Calculated properties

- an isolated pair of neutral Mn and Cu atoms, lowest electronic state found, head-on collision, by centre-of-mass energy: scalar-relativistic CCSD(T) (remark: not checked against measurements; less sure, as one determinant describes the pair poorly) r_min at 100 eV 0.946 Å, r_min at 1000 eV 0.523 Å
- reaction Al(N(CH3)2)2(Me-amd)* → Al(N(CH3)2)(Me-amd)* + N(CH3)2* on Al-terminated RuAl(100), Me-amd: N,N'-dimethylacetamidinate: RPBE//rev-vdW-DF2 Ea from the adsorbed reactant 0.81 eV, apparent activation energy relative to the gas-phase reactant 0.15 eV
- clean Ir(111), Cl atom (bonded to 3 Ir of the surface) of reacted SiMe2Cl2 (split into C2H6ClSi (on Ir) and Cl (on Ir)), surface coverage 0.98 nm⁻²: RPBE ΔSCF on r2SCAN+rVV10 geometries (remark: not checked against measurements; other products may be lower) core-level Cl 2p3/2 binding-energy shift (relative to Cl bonded to Si in gaseous SiMe2Cl2, after adding the adsorbate-free surface's work function) -1.52 eV
- clean Al(111), adsorbed product of the step HfCl4 → HfCl3* + Cl*, surface coverage 0.91 nm⁻²: r2SCAN on r2SCAN+rVV10 geometries (remark: the product may have lower forms) surface work function in the presence of the adsorbate 5.11 eV
- GaAs (F-43m, #216), intrinsic SF on (111), εzz = −3% (z ∥ plane normal), enthalpy at the corresponding fixed σzz: HSE06 on r2SCAN geometries −eΔφ across the fault, going toward the cation face (φ = electrostatic potential) 0.004 eV
- InGaZnO4 (P2/m, #10), (V_Zn–W_In) defect complex, Ga and Zn ordered in rows, charge +2, spin 1/2, on the In site with 6 O at a mean 2.19 Å, about C1 symmetry, nucleus: O with 2 Ga at 1.86 to 2.18 Å and 2 Zn at 2.01 to 2.02 Å, 2.55 Å from the atom with the most spin: HSE06 (remark: not fully relaxed) l = 1 component of the spin population in the atom's PAW sphere 0.074 electrons
- a 3-atom Cu cluster on Si(111), with one H on each top Si atom, lowest form found, unreacted with the surface: rev-vdW-DF2 (remark: the same calculation in r2SCAN+rVV10 missed its lab check; an atom lies within the surface; includes the cost of raising sunken adatoms to the surface; rests on an intact structure that is metastable against reacting with the surface) cluster binding energy per atom vs. separated adatoms on the surface (positive = bound) 0.29 eV, single-atom removal energy, referenced to an isolated adatom on the surface 0.63 eV
- SiF3CH3 adsorbed on the (111) facet of CoSi2 with Si as the terminating layer: rev-vdW-DF2 C–H bond distance in the adsorbate 1.10 Å, C–Si bond distance in the adsorbate 1.83 Å, Si–F bond distance in the adsorbate 1.59 Å
- a-Al2O3 slab with 7.2 surface OH per nm², reaction [C6H6N]* + MoOF4 → F* + [C6H6N]MoOF3 at a full inhibitor layer of aniline (bound by aniline + OH* → C6H6N* + H2O; 4.5 per nm²), supercell area of 1.11 nm²: rev-vdW-DF2//r2SCAN+rVV10 (remark: not checked against measurements; from a constrained structure, not a true saddle; one patch of a glass that a learned potential made; the slab has a lower form; the top may be a constrained point on the way into the layer) ΔE‡ relative to the separated reactants 0.56 eV
- plasma-free ALD of Ru on Ru(0001) with Ru(CH2=CHCH=CH2)(C6H5C2H5) dosed first and CH3CH(CH3)OH second, doses: 10 Pa for 2 s then 100 Pa for 10 s, with 5 s purges, PhEt: ethylbenzene: a mean-field microkinetic model on rev-vdW-DF2 (worse than guessing on published processes) (remark: this model missed its lab check; the precursor already loosens a ligand as it lands; the model has no sink for the precursor's carbon, so any that stays limits growth; no growth of Ru, with solid C favoured; that may be false, as this functional puts deposition too far uphill; may be a numerical spike) net Ru loading per cycle at T = 300 °C 0.00 atoms/nm²
- monoclinic HfO2 (P21/c), F on O's site next to a vacancy of O, on the O site with 4 Hf neighbours at a mean 2.20 Å and the O site with 3 Hf neighbours at a mean 2.08 Å, net spin 1 μB at charge 0 and 0 μB at charge -1: HSE06 (remark: the host also self-traps holes; such energies were too low in their lab check) vertical photoluminescence energy for hole capture at charge -1 4.67 eV
- AlN(0001) with NH3 adsorbed on a quarter of the first-layer Al atoms and NH2 on all the others, surface N atom (bonded to 2 H and N; accepting an H bond from N, donating an H bond to F; 1.1 Å above the adsorbate-free surface's top heavy atom) beside reacted F2 (split into HF (with H from the slab, with no bond to the surface) and F (on Al)), surface coverage 1.00 nm⁻²: r2SCAN ΔSCF on r2SCAN+rVV10 geometries (remark: its lab check passed, but had no case like this; the slab has an unscreened polarization field; other products may be lower) N 1s final-state shift vs. the substrate line 1.47 eV